formula & system & method & remark & electron affinity [eV] \\
\hline
palladium ditelluride (PdTe₂) & two-dimensional crystal & HSE06@PBE & - & 3.7 \\
GeBi₂Te₄ & two-dimensional crystal & DFT-PBE & doubtful & 4.3 \\
germanium selenide (GeSe) & two-dimensional crystal, +1.5% biaxial strain in its plane & AM05 & - & 3.5 \\
GeSb₂SeTe₃ & two-dimensional crystal & rev-vdW-DF2 & doubtful & 4.1 \\
H3OCl & sheet & WC & - & 0.3 \\
WMoS4 & sheet & DFT-r2SCAN & - & 4.3 \\
Hf₄N₄Cl₃Br & two-dimensional crystal & DFT-PBEsol & doubtful & 4.1 \\
InGaSe2 & sheet, -1.6% uniaxial strain in its plane, at right angles to a shortest lattice vector & HSE06+D3(BJ) & doubtful & 4.0 \\